Simulation summary

L12 TaCo3 (at 5 GPa) was studied in RPBE (remark: doubtful: it includes the strain energy of another functional's geometry), where its enthalpy relative to the R-3m structure equals 16.03 meV/atom.

Within r2SCAN+D4, Mg3ZnS4 (Cmmm) (at 6 GPa) (remark: doubtful: it includes the strain energy of another functional's geometry) is found to have an enthalpy relative to the R-3m structure of 2.53 meV/atom.